Task: estimate the r2SCAN+U result for monazite-type lanthanum vanadate (temperature: 300).
Answer: lattice thermal conductivity in its best direction at 300 K by the Boltzmann equation in r2SCAN+U 2.55 W/(m K), mean lattice thermal conductivity with one isotope of each element at 300 K by the Boltzmann equation in r2SCAN+U 2.21 W/(m K), share of the heat-carrying phonons' scattering that is by four-phonon collisions at 300 K by the Boltzmann equation in r2SCAN+U 8.3 %, free path beyond which half of the heat is carried at 300 K by the Boltzmann equation in r2SCAN+U 10.8 nm, lattice thermal conductivity along a at 300 K by the Boltzmann equation in r2SCAN+U 1.94 W/(m K) and lattice thermal conductivity along b at 300 K by the Boltzmann equation in r2SCAN+U 2.13 W/(m K)

Q: What does r2SCAN+U give for a (010) slab of copper(I) perrhenate (CuReO₄) (Cmcm, orthorhombic)?
A: The surface energy is 0.18 J/m².

Q: What does r2SCAN meta-GGA give for MgBeGeSiN₄ (Pc, monoclinic)?
A: The density is 3.98 g/cm³, the energy above competing phases is 35 meV/atom and the cohesive energy is 5.18 eV/atom.

Q: What does r2SCAN meta-GGA give for LiGeB3 (Pa-3)?
A: The net magnetic moment is 0.00 μB per atom.

Task: estimate the r2SCAN meta-GGA result for MgInS2 (Fd-3m).
Answer: bulk modulus 70 GPa

Q: What does r2SCAN meta-GGA give for Ba₃LaAlGeO₈ (Pc, monoclinic)?
A: The Debye mean of the sound speeds is 3.05 km/s, the highest sound speed in any direction is 5.34 km/s, the lowest sound speed in any direction is 2.48 km/s, the acoustic impedance of a polycrystal is 28.2 MRayl and the least lattice thermal conductivity at 300 K by Cahill's model is 0.83 W/(m K).

Task: estimate the r2SCAN with independent particles and HSE06's gap result for Zn4Sn2SeS3Cl8 (P2/c) (gap: HSE06, wavelength: 589, thickness: 500).
Answer: absorption coefficient at 589 nm 0.00 per μm, limiting solar efficiency of a film 500 nm thick 7.1 % and electronic permittivity by independent particles 3.88

Q: What does HSE06 hybrid DFT give for InO(NO₃) (P2/c, monoclinic)?
A: The density-of-states mass of the electrons in HSE06 is 0.67 mₑ, the complexity factor of the electrons in HSE06 is 1.4, the electron mass in HSE06, in the lightest direction is 0.36 mₑ, the electron mass in HSE06, in the heaviest direction is 2.48 mₑ, the least vertical distance from the electrons' band to the next, near its edge, in HSE06 is 1.7 eV and the assured complexity factor of the electrons in HSE06 is 1.4.